Simulation summary

formula, case, theory, remark, mean bond length of peroxo O with 2 cation neighbors at the surface [Å], mean net atomic charge (Bader) of peroxo O with 2 cation nearest neighbours at the surface [e], mean bond length of peroxo O with 3 cation neighbors at the surface [Å], mean net atomic charge (Bader) of peroxo O with 3 cation nearest neighbours at the surface [e]
free-standing slab model of the anatase (I41/amd) TiO2 (100) surface containing 8 cation layers, "oxygen added in peroxide form, 3 O per side in a 72 Å² (2×1) cell", r2SCAN+rVV10, not checked against measurements, 2.02, -0.55, 2.15, -0.65